First-principles data

According to DFT-HSE06, trigonal Ti2ScN3 (space group P-3m1, No. 164) has a single-crystal elastic constant C33 of 536.7 GPa, a single-crystal elastic constant C44 of 201.2 GPa, a Voigt-Reuss-Hill Poisson ratio ν_VRH of 0.219, a longitudinal wave velocity of the polycrystalline aggregate of 10.18 km/s, a polycrystalline shear wave velocity of 6.104 km/s and a Debye characteristic temperature from elastic data of 937.1 K.
According to vdW-DF-cx, tetragonal Y2MgGeN4 (space group I-42m, No. 121) has a single-crystal elastic constant C33 of 96.93 GPa, a single-crystal elastic constant C44 of 43.85 GPa, a Voigt-Reuss-Hill Poisson ratio ν_VRH of 0.397, a longitudinal wave velocity of the polycrystalline aggregate of 5.324 km/s, a polycrystalline shear wave velocity of 2.199 km/s and a Debye characteristic temperature from elastic data of 299.0 K.
According to DFT-HSE06, Ta2VCo3 (space group R-3m) has a single-crystal elastic constant C33 of 494.3 GPa, a single-crystal elastic constant C44 of 89.09 GPa, a largest normal-mode wavenumber at the simulation cell's Brillouin-zone center of 357.3 cm⁻¹, a Voigt-Reuss-Hill Poisson ratio ν_VRH of 0.291, a longitudinal wave velocity of the polycrystalline aggregate of 5.833 km/s and a polycrystalline shear wave velocity of 3.169 km/s.
According to DFT (LDA), tetragonal LiRbSe (space group P4/nmm, No. 129) has a single-crystal elastic constant C33 of 42.31 GPa, a single-crystal elastic constant C44 of 8.22 GPa, a Voigt-Reuss-Hill Poisson ratio ν_VRH of 0.278, a longitudinal wave velocity of the polycrystalline aggregate of 3.455 km/s, a polycrystalline shear wave velocity of 1.916 km/s and a Debye characteristic temperature from elastic data of 218.6 K.
At the DFT-PBEsol level, rhombohedral ordered AlP0.2Sb0.8 (space group R3m, No. 160) shows a single-crystal elastic constant C33 of 113.5 GPa, a single-crystal elastic constant C44 of 27.04 GPa, a Voigt-Reuss-Hill Poisson ratio ν_VRH of 0.274, a H_V (empirical estimate) of 4.631 GPa, a longitudinal wave velocity of the polycrystalline aggregate of 4.983 km/s and a polycrystalline shear wave velocity of 2.780 km/s.
At the DFT-PBEsol level, CsLiSe (space group P-6m2) shows a single-crystal elastic constant C33 of 43.11 GPa, a single-crystal elastic constant C44 of 12.06 GPa, a Voigt-Reuss-Hill Poisson ratio ν_VRH of 0.243, a longitudinal wave velocity of the polycrystalline aggregate of 3.175 km/s, a polycrystalline shear wave velocity of 1.851 km/s and a Debye characteristic temperature from elastic data of 197.4 K.
At the DFT-PBEsol level, rhombohedral Al7P3AsSb3 (space group R3m, No. 160) shows a single-crystal elastic constant C33 of 133.7 GPa, a single-crystal elastic constant C44 of 30.51 GPa, a Voigt-Reuss-Hill Poisson ratio ν_VRH of 0.274, a H_V (empirical estimate) of 5.381 GPa, a longitudinal wave velocity of the polycrystalline aggregate of 5.697 km/s and a polycrystalline shear wave velocity of 3.181 km/s.
According to rVV10, HfTi2S5Se (space group P3m1) has a single-crystal elastic constant C33 of 46.05 GPa, a single-crystal elastic constant C44 of 11.29 GPa and a Voigt-Reuss-Hill Poisson ratio ν_VRH of 0.238.
According to DFT-HSE06, rhombohedral Mo2Ta3 (space group R-3m, No. 166) has a single-crystal elastic constant C33 of 314.9 GPa, a single-crystal elastic constant C44 of 125.1 GPa, a Voigt-Reuss-Hill Poisson ratio ν_VRH of 0.338, a longitudinal wave velocity of the polycrystalline aggregate of 4.920 km/s, a polycrystalline shear wave velocity of 2.434 km/s and a Debye characteristic temperature from elastic data of 317.2 K.
At the DFT-PBEsol level, rhombohedral RbO3Br (space group R3m, No. 160) shows a single-crystal elastic constant C33 of 24.71 GPa, a single-crystal elastic constant C44 of 13.85 GPa, a Voigt-Reuss-Hill Poisson ratio ν_VRH of 0.229, a longitudinal wave velocity of the polycrystalline aggregate of 3.066 km/s, a polycrystalline shear wave velocity of 1.819 km/s and a Debye characteristic temperature from elastic data of 230.3 K.
At the DFT-PBEsol level, tetragonal Al4Ga3InLa2Ba2 (space group I4mm, No. 107) shows a single-crystal elastic constant C33 of 39.83 GPa, a single-crystal elastic constant C44 of 18.72 GPa, a Voigt-Reuss-Hill Poisson ratio ν_VRH of 0.238, a longitudinal wave velocity of the polycrystalline aggregate of 3.466 km/s, a polycrystalline shear wave velocity of 2.031 km/s and a Debye characteristic temperature from elastic data of 226.2 K.
According to DFT-PBEsol, tetragonal BaKSeCl (space group P4/mmm, No. 123) has a single-crystal elastic constant C33 of 63.27 GPa, a single-crystal elastic constant C44 of 10.02 GPa, a Voigt-Reuss-Hill Poisson ratio ν_VRH of 0.266, a longitudinal wave velocity of the polycrystalline aggregate of 3.766 km/s, a polycrystalline shear wave velocity of 2.125 km/s and a Debye characteristic temperature from elastic data of 218.9 K.
According to DFT-PBEsol, TaTiMo3 (space group I4mm) has a single-crystal elastic constant C33 of 362.4 GPa, a single-crystal elastic constant C44 of 61.27 GPa, a directionally averaged bare plasma frequency of 6.732 eV, a basal-plane Drude plasma energy ħω_p of 7.185 eV, a c-axis Drude plasma frequency of 5.720 eV and a ⟨ρλ⟩ (orientational average) of 6.888 10⁻¹⁶ Ω m².
At the DFT-PBEsol level, Sc3As2Bi (space group P-3m1) shows a single-crystal elastic constant C33 of 120.8 GPa, a single-crystal elastic constant C44 of 60.48 GPa, a Voigt-Reuss-Hill Poisson ratio ν_VRH of 0.288, a longitudinal wave velocity of the polycrystalline aggregate of 4.666 km/s, a polycrystalline shear wave velocity of 2.548 km/s and a Debye characteristic temperature from elastic data of 303.1 K.
According to DFT-PBEsol, rhombohedral Cd2RbBO3Cl2 (space group R32, No. 155) has a single-crystal elastic constant C33 of 19.86 GPa, a single-crystal elastic constant C44 of 4.39 GPa, a largest normal-mode wavenumber at the simulation cell's Brillouin-zone center of 1232 cm⁻¹, a Voigt-Reuss-Hill Poisson ratio ν_VRH of 0.335, a longitudinal wave velocity of the polycrystalline aggregate of 3.256 km/s and a polycrystalline shear wave velocity of 1.622 km/s.
According to DFT (LDA), hexagonal GaFrTe2 (space group P63/mmc, No. 194) has a single-crystal elastic constant C33 of 71.50 GPa, a single-crystal elastic constant C44 of 11.82 GPa, a Voigt-Reuss-Hill Poisson ratio ν_VRH of 0.372, a longitudinal wave velocity of the polycrystalline aggregate of 2.614 km/s, a polycrystalline shear wave velocity of 1.181 km/s and a Debye characteristic temperature from elastic data of 124.0 K.
According to DFT-PBEsol, CuAu-type copper thiogallate has a single-crystal elastic constant C33 of 118.7 GPa, a single-crystal elastic constant C44 of 51.49 GPa, a Voigt-Reuss-Hill Poisson ratio ν_VRH of 0.315, a longitudinal wave velocity of the polycrystalline aggregate of 5.531 km/s, a polycrystalline shear wave velocity of 2.875 km/s and a Debye characteristic temperature from elastic data of 363.7 K. Measurements on CuGaS2 (I-42d) find a Debye temperature of 356 K (limit T to 0 K).
At the DFT-PBEsol level, tetragonal Mg2CaNP (space group P4/mmm, No. 123) shows a single-crystal elastic constant C33 of 179.0 GPa, a single-crystal elastic constant C44 of 59.21 GPa, a median optical transition energy E_med of 3.248 eV, a Voigt-Reuss-Hill Poisson ratio ν_VRH of 0.175, a longitudinal wave velocity of the polycrystalline aggregate of 8.116 km/s and a polycrystalline shear wave velocity of 5.095 km/s.
According to rVV10, trigonal ZrHf2S3Se3 (space group P3m1, No. 156) has a single-crystal elastic constant C33 of 42.92 GPa, a single-crystal elastic constant C44 of 10.29 GPa and a Voigt-Reuss-Hill Poisson ratio ν_VRH of 0.238.
According to DFT (LDA), tetragonal BiSrNa2F (space group P4/mmm, No. 123) has a single-crystal elastic constant C33 of 86.00 GPa, a single-crystal elastic constant C44 of 23.70 GPa, a Voigt-Reuss-Hill Poisson ratio ν_VRH of 0.204, a longitudinal wave velocity of the polycrystalline aggregate of 3.837 km/s, a polycrystalline shear wave velocity of 2.340 km/s and a Debye characteristic temperature from elastic data of 271.7 K.
At the DFT-PBEsol level, tetragonal RuWMo4 (space group P4/mmm, No. 123) shows a single-crystal elastic constant C33 of 414.1 GPa, a single-crystal elastic constant C44 of 117.1 GPa, a directionally averaged bare plasma frequency of 5.109 eV, a basal-plane Drude plasma energy ħω_p of 5.321 eV, a c-axis Drude plasma frequency of 4.655 eV and a ⟨ρλ⟩ (orientational average) of 8.818 10⁻¹⁶ Ω m².
According to DFT-PBEsol, tetragonal AgScMg4 (space group P4/mmm, No. 123) has a single-crystal elastic constant C33 of 56.46 GPa, a single-crystal elastic constant C44 of 49.52 GPa, a Voigt-Reuss-Hill Poisson ratio ν_VRH of 0.266, a longitudinal wave velocity of the polycrystalline aggregate of 5.064 km/s, a polycrystalline shear wave velocity of 2.858 km/s and a Debye characteristic temperature from elastic data of 343.5 K.
At the rVV10 level, trigonal SnTiSe4 (space group P-3m1, No. 164) shows a single-crystal elastic constant C33 of 37.64 GPa, a single-crystal elastic constant C44 of 8.16 GPa and a Voigt-Reuss-Hill Poisson ratio ν_VRH of 0.285.
At the DFT-HSE06 level, trigonal Sn2Co2Ni (space group P3m1, No. 156) shows a single-crystal elastic constant C33 of 311.5 GPa, a single-crystal elastic constant C44 of 62.81 GPa, a Voigt-Reuss-Hill Poisson ratio ν_VRH of 0.295, a longitudinal wave velocity of the polycrystalline aggregate of 5.247 km/s, a polycrystalline shear wave velocity of 2.828 km/s and a Debye characteristic temperature from elastic data of 381.4 K.